First-principles data

r2SCAN run on Y₃Rh₂PtIn₃ (P-62m) finished: position of the reflectivity dip = 620 nm, minimum reflectance of the dip = 42 %
r2SCAN run on UHfN₂ (R-3m) finished: position of the reflectivity dip = 440 nm, minimum reflectance of the dip = 29 %
r2SCAN run on La₃Ir₂ (R-3c) finished: position of the reflectivity dip = 650 nm, minimum reflectance of the dip = 40 %
r2SCAN run on Mg2NbRh3 (P-3m1) finished: position of the reflectivity dip = 650 nm, minimum reflectance of the dip = 50 %
r2SCAN run on NiPt3Al4 (R3) finished: position of the reflectivity dip = 540 nm, minimum reflectance of the dip = 44 %
r2SCAN run on Sc₄Ni₂RuIn (R-3m) finished: position of the reflectivity dip = 670 nm, minimum reflectance of the dip = 37 %
r2SCAN+rVV10 run on BaLaI₄ (C2/c) finished: position of the reflectivity dip = 480 nm, minimum reflectance of the dip = 11 %
r2SCAN run on ScRh₂Ge (P4/mmm) finished: position of the reflectivity dip = 560 nm, minimum reflectance of the dip = 47 %
r2SCAN run on ZrTa₂B₆ (P6/mmm) finished: position of the reflectivity dip = 390 nm, minimum reflectance of the dip = 37 %
r2SCAN run on Mg₄Ag₅Ga₂ (C2/m) finished: position of the reflectivity dip = 600 nm, minimum reflectance of the dip = 69 %
r2SCAN run on Ba₃Au₂Sn₇ (Cmmm) finished: position of the reflectivity dip = 410 nm, minimum reflectance of the dip = 49 %
r2SCAN run on Ca₂LaNi₆Zn₉ (P6/mmm) finished: position of the reflectivity dip = 440 nm, minimum reflectance of the dip = 47 %
r2SCAN run on Sc₆Pt₅Ga (P2/m) finished: position of the reflectivity dip = 420 nm, minimum reflectance of the dip = 25 %
r2SCAN run on NiPdZn2 (Fm-3m) finished: position of the reflectivity dip = 610 nm, minimum reflectance of the dip = 48 %
r2SCAN run on TiAgSn (P63/mmc) finished: position of the reflectivity dip = 500 nm, minimum reflectance of the dip = 45 %
r2SCAN run on SrMg₂In₂ (P4/nmm) finished: position of the reflectivity dip = 570 nm, minimum reflectance of the dip = 50 %
r2SCAN run on CaTaIr₂Al (I-4m2) finished: position of the reflectivity dip = 500 nm, minimum reflectance of the dip = 43 %
r2SCAN run on CaMgPtIn (Cmc2₁) finished: position of the reflectivity dip = 500 nm, minimum reflectance of the dip = 46 %
r2SCAN run on La₂Pd₃PtGe₄ (P-4m2) finished: position of the reflectivity dip = 410 nm, minimum reflectance of the dip = 32 %
r2SCAN run on BaSrAuGeSi₂ (Fmmm) finished: position of the reflectivity dip = 670 nm, minimum reflectance of the dip = 40 %
r2SCAN run on CoAuSn4 (P4/mmm) finished: position of the reflectivity dip = 620 nm, minimum reflectance of the dip = 59 %
r2SCAN run on Ti₄VBi₂ (I4/mcm) finished: position of the reflectivity dip = 410 nm, minimum reflectance of the dip = 50 %
r2SCAN run on BiPtSe (P3m1) finished: position of the reflectivity dip = 570 nm, minimum reflectance of the dip = 51 %
r2SCAN run on Mg₄InGa₅ (P4/mmm) finished: position of the reflectivity dip = 580 nm, minimum reflectance of the dip = 80 %
r2SCAN run on Y4Rh7P6 (Im-3m) finished: position of the reflectivity dip = 660 nm, minimum reflectance of the dip = 46 %
r2SCAN run on Sr₂CuZn₃Sn₄ (P-4m2) finished: position of the reflectivity dip = 670 nm, minimum reflectance of the dip = 48 %
r2SCAN run on MgNbRuRh (F-43m) finished: position of the reflectivity dip = 610 nm, minimum reflectance of the dip = 50 %
r2SCAN+rVV10 run on SrAu₂Bi₄ (Cmmm) finished: position of the reflectivity dip = 420 nm, minimum reflectance of the dip = 50 %
r2SCAN run on Mg₂IrAg (Fm-3m) finished: position of the reflectivity dip = 420 nm, minimum reflectance of the dip = 50 %
r2SCAN run on CaAg2ZnIn (Imm2) finished: position of the reflectivity dip = 690 nm, minimum reflectance of the dip = 73 %
r2SCAN run on Ba₃Ag₃Al₈ (Immm) finished: position of the reflectivity dip = 700 nm, minimum reflectance of the dip = 53 %
r2SCAN+rVV10 run on Ag₅Te₆ (C2/m) finished: position of the reflectivity dip = 400 nm, minimum reflectance of the dip = 9 %